DFT results

cubic tin(IV) sulfide (space group No. 205) | SevenNet-0 (machine-learned potential) | energy of formation -0.13 eV per atom [expt.: SnS2 (CdI2 type, P-3m1): formation enthalpy = -148 kJ/mol]
low quartz (silicon dioxide), Na_Si, x_Na = 16.7% | r²SCAN+D3(BJ)-ATM (remark: doubtful: the cell's symmetry or starting geometry may have kept it from a lower structure) | net spin moment of the cell 3 μB | largest spin moment on one atom 0.638 μB
orthorhombic Co5 Ga6 (001) (space group No. 71), 18.0 Å slab | SOGGA | work function 4.72 eV
trigonal Ni1 P2 Si1 (space group No. 156) | LDA | density of states within about 0.4 eV of the Fermi level 0.375 states/eV per atom
monoclinic As4 Ca1 Y2 Zr1 (space group No. 10), Se_As (next to 1 Ca, 3 Y and 2 Zr), 1 of 16 replaced | PBEsol | density of states within about 0.4 eV of the Fermi level 0.182 states/eV per atom
monoclinic Pt1 S3 Se1 Sn1 (space group No. 8), ultrathin sheet, 2-layer stack | LDA (remark: doubtful) | electron affinity 5.09 eV
monoclinic Cl2 Cs1 (010) (space group No. 12), 11.8 Å slab | HSE03 | theoretical smallest direct gap 2.454 eV
RbHgBiBr6 (space group P312), neutral Ar interstitial, 27-atom cell, from the pure elements | PBEsol+D3(BJ) (remark: doubtful: it includes the strain energy of another functional's geometry) | defect formation energy 0.17 eV
cubic Ge6 Ir7 Sc4 (space group No. 229), Zn_Ge, 1 of 12 replaced | HSE06 | substitution energy 1.24 eV
monoclinic Ag2 Rh1 Sr4 (110) (space group No. 12), 8.8 Å slab | PBEsol | density of states within about 0.2 eV of the Fermi level 0.680 states/eV per atom
tetragonal Ca1 Rh1 Si1 (space group No. 129) | MACE-MPA-0 (machine-learned potential) | bulk modulus 76 GPa
tetragonal Ag1 Au1 Ga6 Ti8 (space group No. 139) | LDA (remark: doubtful: it includes the strain energy of another functional's geometry) | energy of formation -0.46 eV per atom